We ran LDA+U+SOC on rhombohedral KErTe₂(112̄0) surface in R3̄m (4.4 Å thick) and found that its magnetic moment is 0.7 μB per atom.
When the (100) surface of UPTe in I4/mmm (4.0 Å film) is calculated with PBEsol, the surface energy is 1.1 J/m².
We ran BEEF-vdW on trigonal NiCu₂Zn₃(101̄0) surface in P3̄m1 (3.5 Å thick) (remark: doubtful) and found that its density of states within about 0.2 eV of the Fermi level is 0.426 states/eV per atom.
When a neutral Au-on-Ag antisite in tetragonal Mg₂AuAg in P4/mmm (32-atom simulation cell) is calculated with r2SCAN-L, the density of states within about 0.4 eV of the Fermi level is 0.283 states/eV per atom.
We ran PBEsol on a film with its surfaces parallel to the (100) planes of indium monophosphide (InP) (thickness ≈ 14 Å) and found that its calculated band gap is 1.0 eV.
We ran r2SCAN+D3(BJ) on Pt5PdZn2 in Pbam and found that its density of states within about 0.4 eV of the Fermi level is 0.766 states/eV per atom.
We ran LAK on GaAl2In3P3Sb3 in Pmm2 (remark: doubtful: it includes the strain energy of another functional's geometry) and found that its formation energy is -0.4 eV per atom.
When Se at the S position (site 2 of 6) in trigonal MgCd₅S₆ in P3m1 (substituted fraction x = 1/18) is calculated with r²SCAN, the lattice constant a is 4.150 Å, the lattice constant c is 20.22 Å, the mean distance from the doped site to its 4 nearest neighbours is 2.633 Å and the change in volume per atom is 0.734 %.
When I at the S position (site 3 of 3) in trigonal Hf₂PtS₆ in P3̄m1 (substituted fraction x = 1/24) is calculated with r2SCAN+rVV10, the substitution energy is 1.1 eV.
When tetragonal Ta₄WRu(110) surface in P4/mmm (4.5 Å thick) is calculated with optB88-vdW, the work function is 4.2 eV.
When tetragonal BaAlSiF in P4/nmm is calculated with PET-MAD-S 1.6 (machine-learned potential), the volume is 22 Å³ per atom.
We ran WC on orthorhombic SnGePb₅Si in P222 and found that its density of states within about 0.4 eV of the Fermi level is 0.250 states/eV per atom.
We ran HISS on monoclinic Ni₂AlP(010) surface in P2₁/c (5.4 Å thick) (remark: doubtful) and found that its density of states within about 0.2 eV of the Fermi level is 0.237 states/eV per atom.
We ran PET-OMat-S (machine-learned potential) on cubic VMnCoSi in F4̄3m and found that its formation energy is -0.5 eV per atom.
We ran HISS+SOC on the (100) surface of In5P3Sb2 in C2 (19.4 Å film) and found that its ionization energy is 4.8 eV.
When hexagonal Y₂MnGa₃(101̄0) surface in P6₃/mmc (14.3 Å thick) is calculated with r²SCAN, the surface energy is 1.1 J/m².
We ran PBEsol on the (100) surface of ScRuCoP2 in I-4m2 (7.6 Å film) and found that its density of states within about 0.2 eV of the Fermi level is 0.625 states/eV per atom.
When the (001) surface of NbGe in P213 (7.6 Å film) is calculated with OFR2 (remark: doubtful: it includes the strain energy of another functional's geometry), the surface energy is 1.8 J/m².
We ran r2SCAN+D3(BJ)-ATM+SOC on triclinic LaAu₉Zn₃ in P1̄ and found that its density of states within about 0.4 eV of the Fermi level is 0.333 states/eV per atom.
We ran r²SCAN on the (100) surface of NiAgCu2 in I4/mmm (3.7 Å film) and found that its mean distance to the nearest neighbour is 2.463 Å, its distance between the film's outermost nuclei is 2.847 Å and its shortest distance between two atoms is 2.413 Å.
We ran PBEsol on Se at the Br position (next to 2 Ca) in monoclinic Rb₂CaBr₄ in C2/m (substituted fraction x = 1/20) (remark: doubtful: two programs disagree under PBEsol) and found that its largest spin moment on one atom is 0.637 μB.
When a neutral O interstitial in AlB2-type HfB2 in P6/mmm (24-atom cell, Hf-rich) is calculated with SCAN (remark: doubtful: it includes the strain energy of another functional's geometry), the formation energy is 1.8 eV.
We ran r2SCAN+rVV10 on Fe at the Ta position in double perovskite strontium aluminum tantalate (substituted fraction x = 1/4) (remark: doubtful) and found that its calculated widest gap near the Fermi level is 1.329 eV.
When MgCu2SnTe4 in P-42m is calculated with HSE06 (remark: doubtful: the average over energy may be far from the value at the Fermi level itself, and can even change the other way), the density of states within about 0.4 eV of the Fermi level is 0.092 states/eV per atom.